DFT results

DFT (r2SCAN) predicts that cubic Cu (space group Fm3̄m) (shear plane (001), shear direction [110], remaining stresses zero) (remark: not checked against measurements; approximate; only a few wavevectors were tested) has an ideal strength (true stress, limited by elastic instability) of 9.27 GPa and an engineering shear strain at which the crystal first becomes unstable of 14.0 %.
DFT (r2SCAN) predicts that tetragonal MoSi₂ (space group I4/mmm) (C11b crystal, shear plane (011), shear direction [100], cell otherwise free to relax) (remark: not checked against measurements; approximate; only a few wavevectors were tested) has a critical true stress σc (phonon instability occurs first) of 27.3 GPa and an engineering shear strain at which the crystal first becomes unstable of 16.8 %.